DFT results

crystal; symmetry; case; theory; remark; ionisation energy [eV]
Cl3 Cs1 Mg1; -; film, in (11-20) orientation,, thickness ≈ 7 Å, indices referred to the ordered cell, I substituted for the outermost Cl; DFT (r2SCAN); -; 6.25
S1 Se1 Sn1; P3m1, No. 156; nanosheet, N = 3 layers; DFT-LDA; doubtful; 6.37